LDA predicts that rhombohedral Pt3Fe2 (space group R-3m) (biaxially strained by -1.5% in the (0001) plane) has an electronic DOS in a window of about ±0.2 eV centered on the Fermi energy of 1.215 states/eV per atom, a spin polarization P close to the Fermi level of -24.38 %, a largest local spin magnetic moment μ_spin of 2.612 μ_B and a mean in-plane stress (negative in compression) of -3.410 GPa.
PBEsol gives PtCd2Zn (space group P4/mmm) (+1% uniaxial strain along [001]) an electronic DOS in a window of about ±0.2 eV centered on the Fermi energy of 0.343 states/eV per atom and a Fermi velocity averaged over the Fermi surface of 9.675 10⁵ m/s.